Calculated properties

Ga8Se5S3 (Cm), (100) in-plane biaxial strain of -3.6% | r2SCAN+D3(BJ) | a-axis lattice constant: 32.93 Å | unit-cell parameter b: 3.557 Å | unit cell dimension c: 6.154 Å | ρ: 4.914 g cm⁻³ | avg. NN distance r_NN: 2.349 Å | shortest bond length from S to its first coordination sphere: 2.301 Å
HfSSe (P2/m) | PBE+D3(BJ) | a-axis lattice constant: 5.957 Å | unit-cell parameter b: 3.657 Å | unit cell dimension c: 6.320 Å | ρ: 6.985 g cm⁻³ | avg. NN distance r_NN: 2.580 Å | lattice angle β of the conventional cell: 91.20 deg
Mo6CaS8 (R-3), -1.6% uniaxial strain along [0001] | PBEsol | a-axis lattice constant: 9.108 Å | unit cell dimension c: 11.11 Å | ρ: 5.445 g cm⁻³ | avg. NN distance r_NN: 2.408 Å | shortest bond length from Mo to its first coordination sphere: 2.375 Å | longest Mo bond length in the first coordination shell: 2.737 Å [expt.: unstrained Mo6CaS8 (rhombohedral, R-3): a = 9.19, c = 11.29 Å (hexagonal axes)]
silicon carbide (SiC) (Cm), ε_[010] = +0.8%, uniaxial | PBEsol | a-axis lattice constant: 10.81 Å | unit-cell parameter b: 2.926 Å | unit cell dimension c: 5.592 Å | ρ: 3.064 g cm⁻³ | avg. NN distance r_NN: 1.724 Å | shortest bond length from Si to its first coordination sphere: 1.837 Å [expt.: unstrained SiC (phase not stated): density 3.21 g/cm³ (pore-free)]
Li2TaNbS6 (R3), (0001) in-plane biaxial strain of +1% | PBE | a-axis lattice constant: 6.378 Å | unit cell dimension c: 16.81 Å | ρ: 4.040 g cm⁻³ | avg. NN distance r_NN: 2.378 Å | shortest bond length from Ta to its first coordination sphere: 2.333 Å | longest Ta bond length in the first coordination shell: 2.607 Å
HfZrCSe (R3m), (0001) in-plane biaxial strain of -2.4% | PBEsol | a-axis lattice constant: 3.352 Å | unit cell dimension c: 19.03 Å | ρ: 9.704 g cm⁻³ | avg. NN distance r_NN: 2.386 Å | shortest bond length from Se to its first coordination sphere: 2.747 Å | longest Se bond length in the first coordination shell: 2.788 Å
NbMoCN (C2), -3% biaxial strain in the (001) plane | PBEsol | a-axis lattice constant: 6.172 Å | unit-cell parameter b: 4.902 Å | unit cell dimension c: 5.907 Å | ρ: 8.888 g cm⁻³ | avg. NN distance r_NN: 2.133 Å | shortest bond length from C to its first coordination sphere: 2.133 Å
ZnTe (P63/mmc), at 1 GPa | PBEsol | a-axis lattice constant: 3.978 Å | unit cell dimension c: 6.578 Å | ρ: 7.108 g cm⁻³ | avg. NN distance r_NN: 2.825 Å | ⟨d⟩ from the Zn site to its 8 NNs: 2.941 Å [expt.: ZnTe (cubic, F-43m) at ambient pressure: density 5.636 g/cm³ (single crystal, 298 K)]